Crystal & System & Method & Remark & Oxygen-17 isotropic hyperfine coupling (HFC) [MHz] & Smallest-magnitude principal component of the oxygen-17 hyperfine interaction [MHz] & Principal value of A(¹⁷O) with the second-largest magnitude [MHz] & ¹⁷O hyperfine principal value (largest in magnitude) [MHz] \\
\hline
reduced-density amorphous InGaZnO4 (ρ = 4.75 g cm⁻³) & O atom (neighbours Ga at 1.84 Å (which has 4 O), In at 2.17 Å (5 O), In at 2.27 Å (4 O); 3.09 Å from the defect) at an O vacancy (charge +1; the missing O was bonded to 3 In and 1 Ga; nearest metals In at 2.0 Å, In at 2.3 Å, In at 2.5 Å, Ga at 2.7 Å and Zn at 3.5 Å) & r2SCAN & not checked against measurements; a learned potential made the glass; this form is never the stable one in HSE06 & -88.0 & -77.0 & -78.0 & -109 \\